Calculated properties

Task: estimate the r²SCAN result for TiNbSi2Sb2 in No. 99.
Answer: energy of formation -0.5 eV per atom

Task: estimate the r²SCAN+rVV10 result for Rb6I3BrCl2 in C2/m.
Answer: energy of formation -1.9 eV per atom